{"compound": "α-quartz germanium(IV) oxide", "system": "copper diffusing interstitially, path: the lowest for long-range travel along one line, charge +2", "method": "GGA-PBEsol", "remark": "a rival form or path lies close; the supercell may bias an open shell's anisotropy; not checked against measurements", "slope of the migration barrier with tensile biaxial strain in the (001) plane [meV/%]": -1, "slope of the migration barrier with tensile strain under uniaxial stress along [100] (minimum over orientations) [meV/%]": -6, "slope of the migration barrier with tensile strain under uniaxial stress along [100] (maximum over orientations) [meV/%]": 10}
{"compound": "zircon-type hafnium(IV) silicate", "system": "molybdenum diffusing interstitially, path: the lowest for long-range travel along one line, charge +2", "method": "r²SCAN", "remark": "the supercell may bias an open shell's anisotropy; not checked against measurements", "slope of the migration barrier with tensile biaxial strain in the (001) plane [meV/%]": -139, "slope of the migration barrier with tensile strain under uniaxial stress along [100] (minimum over orientations) [meV/%]": -76, "slope of the migration barrier with tensile strain under uniaxial stress along [100] (maximum over orientations) [meV/%]": -56}